Formula & Space group & Theory & Result \\
\hline
Pd9Al2Sb & P4/mmm & r²SCAN & 5p-projected electron count per Sb site in the occupied bands 3.0; occupied Sb 5p band center relative to the Fermi level -4.87 eV \\
monoclinic nickel palladium arsenide (NiPd2As4) & C2/m, No. 12 & r²SCAN & 4p-projected electron count per As site in the occupied bands 3.4; occupied As 4p band center relative to the Fermi level -3.99 eV \\
cubic francium rubidium gadolinium fluoride (Fr2RbGdF6) & Fm-3m, No. 225 & r²SCAN & 4p-projected electron count per Rb site in the occupied bands 6.0; VBM-referenced center of mass of the occupied Rb 4p partial DOS -7.18 eV; 5d-projected electron count per Gd site in the occupied bands 1.0; VBM-referenced center of mass of the occupied Gd 5d partial DOS -2.06 eV; 4f-projected electron count per Gd site in the occupied bands 7.1; VBM-referenced center of mass of the occupied Gd 4f partial DOS -0.63 eV \\
CaSn2F6 & P-1 & r2SCAN+rVV10 & 5s-projected electron count per Sn site in the occupied bands 1.6; VBM-referenced center of mass of the occupied Sn 5s partial DOS -3.37 eV; 5p-projected electron count per Sn site in the occupied bands 1.0; VBM-referenced center of mass of the occupied Sn 5p partial DOS -3.39 eV; 2p-projected electron count per F site in the occupied bands 5.7; VBM-referenced center of mass of the occupied F 2p partial DOS -4.07 eV \\
orthorhombic cesium chromium selenide (Cs3CrSe4) & Aem2, No. 39 & r2SCAN+rVV10 & 5p-projected electron count per Cs site in the occupied bands 6.0; occupied Cs 5p band center relative to the Fermi level -8.66 eV; 3d-projected electron count per Cr site in the occupied bands 4.9; occupied Cr 3d band center relative to the Fermi level -2.63 eV; 4p-projected electron count per Se site in the occupied bands 4.8; occupied Se 4p band center relative to the Fermi level -2.02 eV \\
triclinic SnRb2Te2S & P-1, No. 2 & r2SCAN+rVV10 & 4p-projected electron count per Rb site in the occupied bands 6.0; VBM-referenced center of mass of the occupied Rb 4p partial DOS -10.65 eV; 5s-projected electron count per Sn site in the occupied bands 1.3; VBM-referenced center of mass of the occupied Sn 5s partial DOS -7.73 eV; 5p-projected electron count per Sn site in the occupied bands 2.1; 5s-projected electron count per Te site in the occupied bands 1.8 \\
tetragonal MnRh4Al5 intermetallic & P4/mmm, No. 123 & r²SCAN & 3d-projected electron count per Mn site in the occupied bands 5.9; occupied Mn 3d band center relative to the Fermi level -2.38 eV; 4d-projected electron count per Rh site in the occupied bands 8.5; occupied Rh 4d band center relative to the Fermi level -3.44 eV; 3p-projected electron count per Al site in the occupied bands 2.1; occupied Al 3p band center relative to the Fermi level -4.51 eV \\
triclinic copper molybdate & P-1, No. 2 & r2SCAN+U & 3d-projected electron count per Cu site in the occupied bands 9.2; VBM-referenced center of mass of the occupied Cu 3d partial DOS -3.22 eV; 4d-projected electron count per Mo site in the occupied bands 3.3; VBM-referenced center of mass of the occupied Mo 4d partial DOS -4.17 eV; 2p-projected electron count per O site in the occupied bands 4.8; VBM-referenced center of mass of the occupied O 2p partial DOS -2.67 eV \\